DFT results

the transition state of the gas-phase reaction Hf(CH3)2Cp2 + Si(OH)3(Si(OH)3) → Hf(Si(OH)3)(CH3)Cp2 + Si(OH)3(CH3), singlet path, step 2 of 2; second reactant: a molecular model of an oxygen vacancy, which is an Si-Si bond; surface modeled: silica | ωB97X-D3(BJ) (remark: another of the model's groups binds in the highest saddle, which may lie too low) | Hf-C internuclear distance for the bond broken in going from reactants to products 4.73 angstrom | Hf-C Mayer bond order (bond broken by the reaction) 0.00 | Si···Si separation for the bond broken by the reaction 2.58 angstrom | Mayer bond order of the silicon–silicon bond that breaks during the reaction 0.65 | separation of the hafnium and silicon atoms between which the reaction forms a bond 3.46 angstrom | MBO of the Hf–Si bond that forms in the reaction 0.31